| Formula | Symmetry | Case | Functional | Remark | Result |
|---|---|---|---|---|---|
| LuAuGe | P63mc | -0.75% uniaxial strain along [11-20] | AM05 | doubtful | near-Fermi-level density of states (DOS, window half-width ≈ 0.2 eV) 0.141 states/eV per atom |
| InGa2PSb2 | P3m1 | - | PBE+D3(BJ) | - | near-Fermi-level density of states (DOS, window half-width ≈ 0.2 eV) 0.086 states/eV per atom |
| TiNb4Ru5 | P4/mmm | +1.8% shear strain between [001] and [100] | r2SCAN | - | near-Fermi-level density of states (DOS, window half-width ≈ 0.2 eV) 0.976 states/eV per atom; E_strain 0.891 meV per atom; shear stress σs 1.013 GPa |
| SbVTe4 | - | nanosheet, uniaxial ΔL/L0 = +1.5% along the in-plane direction orthogonal to a shortest lattice vector | PBE | - | near-Fermi-level density of states (DOS, window half-width ≈ 0.2 eV) 0.493 states/eV per atom; electron spin polarization in an energy window around EF 28.28 %; maximum spin magnetic moment on a single atom 1.312 μB; 2D uniaxial stress σ (positive in tension) 0.695 N/m |